Compound, Space group, Functional, Calculated energy band gap [eV], experimental value
CsAlTi2O6, "C2/m, monoclinic", r2SCAN+rVV10, 3.55, -
MgGe(BO3)2, P2/c, hybrid DFT (HSE06), 5.50, -
CuCdCl4·4H2O, "P-1, triclinic", hybrid DFT (HSE06), 3.60, -
CaMgNiH4, "P2_13, cubic", GW (G0W0@r2SCAN), 2.83, -
AgAlSiS4, "I-4, tetragonal", hybrid DFT (HSE06), 3.65, -
NaAgAs2S4, "P1, triclinic", hybrid DFT (HSE06), 2.40, -
Na3VO3S, "R3c, rhombohedral", hybrid DFT (HSE06), 4.37, -
Y2FeSnO7, "Imma, orthorhombic", r2SCAN+U, 0.00, -
beta-CsSnI3, -, hybrid DFT (HSE06), 0.72, -
Mg3OsH6, "P6_3/mmc, hexagonal", hybrid DFT (HSE06), 1.31, -
Li2FeS2, "P3m1, trigonal", DFT (r2SCAN), 0.62, -
Lu2YIr, "Pnma, orthorhombic", DFT (r2SCAN), 0.00, -
CsAu3S2, "R-3m, rhombohedral", HSEsol, 2.46, -
Ba3Hf2O7, "I4/mmm, tetragonal", an optimally tuned hybrid with spin-orbit coupling, 5.85, -
CsCu3O2, "P-3m1, trigonal", DFT (PBE), 1.42, -
Zn3As2, "I-42d, tetragonal", HSE06 with spin-orbit coupling, 0.05, Zn3As2 (α): band gap = 0.93 eV (298 K)
CsLa2I4Cl, "I4/mcm, tetragonal", HSE06+D3, 0.71, -
Rb3(CO3)F, "R-3c, rhombohedral", r2SCAN+rVV10, 4.28, -
TlCuF3, "I4/mcm, tetragonal", hybrid DFT (HSE06), 3.66, -
Tl3SnF5, "I4cm, tetragonal", DFT (PBE), 2.70, -
SrCdO2, "R-3m, rhombohedral", hybrid DFT (HSE06), 3.22, -
CsSrI3, "R-3, rhombohedral", hybrid DFT (HSE06), 5.07, -
Cs2Fe2OCl6, "P-1, triclinic", r2SCAN+U+rVV10, 3.08, -
KVHCl2, "Cmcm, orthorhombic", hybrid DFT (HSE06), 4.11, -